DFT results

We ran r2SCAN on Mg2CdH6 (space group Fm-3m) (on the lattice of Mg2FeH6) and found that its mean nearest-neighbour distance is 1.946 Å and its average nearest-neighbor distance at the 6-coordinate Cd site is 1.861 Å. When WN (tungsten nitride) (space group Pnma) is calculated with HSE06, the theoretical band gap Eg is 0.00 eV. When the Co-Ga compound Co2Ga3 (space group P-3m1) is calculated with LDA (VWN), the density of electronic states g(E) within roughly 0.2 eV on either side of the Fermi level is 0.827 states/eV per atom. We ran r2SCAN on the Mg-Y-Ga compound Mg3Y4Ga (space group P4/mmm) (+1.5% biaxial strain in the (001) plane) and found that its lattice strain Δd/d0 of the (001) planes is -1.676 %.